Simulation summary

## LaBrCl$_2$ [No. 6], uniaxially strained by +1.5% along [100]
DFT (PBE) results
volume: 29.2 Å³/atom

## AlCu$_2$Pt [No. 12], uniaxially strained by +1% along [100]
DFT (PBEsol) results
density of states within about 0.2 eV of the Fermi level: 0.300 states/eV per atom
mean Fermi velocity: 8.379 10⁵ m/s

## PbHfBa$_2$O$_6$ [No. 87]
SevenNet-l3i5 (machine-learned potential) results
shear modulus (Hill average): 29.76 GPa
Young's modulus (Hill average): 83.12 GPa
elastic constant C11: 223.1 GPa
elastic constant C12: 77.98 GPa
elastic constant C13: 92.57 GPa
elastic constant C33: 230.8 GPa

## Sn [No. 139]
PW91 results
remark: doubtful
shear modulus (Hill average): 15.93 GPa
Young's modulus (Hill average): 41.28 GPa
elastic constant C11: 51.93 GPa
elastic constant C12: 24.74 GPa
elastic constant C13: 21.14 GPa
elastic constant C33: 66.32 GPa
experiment: Sn (tetragonal, I41/amd): shear modulus = 20.4 GPa (polycrystal), Young's modulus = 49.9 GPa

## Ti$_3$HfO$_8$ [No. 8]
DFT (PBE) results
shortest distance from Ti to its first shell of neighbours: 1.754 Å
longest distance from Ti to its first shell of neighbours: 2.013 Å

## V$_2$MnCrO$_8$ [No. 12], (001) in-plane biaxial strain of -1%
DFT-LDA results
longest distance from Cr to its first shell of neighbours: 1.943 Å
strain normal to the (001) plane: 0.839 %

## Zn$_3$CdO$_4$ [No. 156], uniaxially strained by +1.5% along [0001]
DFT (PBEsol) results
lattice constant a: 3.272 Å
lattice constant c: 11.03 Å
density: 6.046 g/cm³
mean distance to the nearest neighbour: 1.987 Å
shortest distance from O to its first shell of neighbours: 1.944 Å
longest distance from O to its first shell of neighbours: 2.201 Å

## TiSiSb$_2$O [No. 8]
HSE06 hybrid DFT results
calculated band gap: 0.00 eV

## ReMoTe$_4$ [No. 187], at 3 GPa
DFT-LDA results
remark: doubtful: the k-mesh, or the interpolation on it, may be too coarse
density of states at the Fermi level: 0.708 states/eV per atom

## Zn$_5$Pd$_5$CdCa [No. 156]
MACE-MPA-0 (machine-learned potential) results
volume: 18.0 Å³/atom

## NaBiZr2O6 [Pmm2]
DFT (PBEsol) results
remark: doubtful
hole mass (harmonic mean over directions): 1.775 m_e

## TiSiC$_2$ [No. 156]
RPBE results
remark: doubtful
electron effective mass: 0.85 m_e

## TaRuBa$_2$O$_6$ [No. 123], (001) in-plane biaxial strain of +3.6%
r2SCAN meta-GGA results
density of states within about 0.2 eV of the Fermi level: 0.245 states/eV per atom
spin polarisation near the Fermi level: -75.98 %
largest spin moment on one atom: 0.880 μB

## NbLiO$_3$ [No. 12], (001) in-plane biaxial strain of +2%
MACE-MPA-0+D3(BJ) (machine-learned potential) results
energy relative to the unstrained cell: 6.768 meV/atom
mean in-plane stress, positive in tension: 4.422 GPa

## Rh2Ni [P-3m1]
DFT-LDA results
volume: 12.3 Å³/atom

## CrNiSe2 [P-3m1], -0.8% uniaxial strain along [1-100]
DFT (PBE) results
density of states within about 0.2 eV of the Fermi level: 0.579 states/eV per atom
spin polarisation near the Fermi level: 52.11 %
largest spin moment on one atom: 2.755 μB

## Sn2Si4C3Ge3 [P3m1]
DFT (PBE) results
remark: doubtful: it includes the strain energy of another functional's geometry
formation energy: 0.43 eV/atom

## β-GaS [P63/mmc], -1.5% biaxial strain in the (0001) plane
HSE06@PBE results
calculated band gap: 2.38 eV
experiment: unstrained GaS (P63/mmc): band gap = 2.53 eV

## BiNiRe [No. 216]
rSCAN results
density of states within about 0.2 eV of the Fermi level: 0.497 states/eV per atom
mean Fermi velocity: 5.447 10⁵ m/s
spin polarisation near the Fermi level: -12.63 %
largest spin moment on one atom: 2.502 μB

## L12-ordered PtFe$_3$
DFT (PBEsol) results
magnetic moment: 2.09 μB/atom
experiment: saturation moment per atom = 2.24 μB (Cu3Au type, 0 K, ordered state)

## TlFeRbF$_6$ [No. 74]
PBE+U results
magnetic moment: 0.00 μB/atom

## Ru$_9$MoNb$_2$ [No. 123], (110) in-plane biaxial strain of -4.5%
optB88-vdW results
density of states within about 0.4 eV of the Fermi level: 0.994 states/eV per atom

## Fe$_2$SeTe [No. 99], (001) in-plane biaxial strain of -2.4%
r2SCAN+rVV10 results
density of states within about 0.2 eV of the Fermi level: 0.569 states/eV per atom
mean Fermi velocity: 3.436 10⁵ m/s
spin polarisation near the Fermi level: 51.47 %
largest spin moment on one atom: 2.461 μB

## cubic LaAu2In intermetallic [No. 225], keeping the TbAu2In lattice
r2SCAN+rVV10 results
density of states within about 0.2 eV of the Fermi level: 0.383 states/eV per atom
mean Fermi velocity: 8.077 10⁵ m/s